## P on Ge's site with added H near the interface of GeO2 on Ge(001), 3.6 Å into the Ge from interface 1
r2SCAN results
remark: one site in one model; not checked against measurements
defect binding energy (positive if binding is favorable) relative to H_i placed 6.3 Å inside the Ge, with the Fermi energy at the VBM of Ge: 0.64 eV
H binding energy referenced to an interstitial site 6.3 Å inside the Ge (Fermi level at the center of the Ge bandgap, positive if favorable): 0.91 eV
BE vs. interstitial H at depth 6.3 Å in Ge (E_F at Ge CB edge, positive = bound): 0.98 eV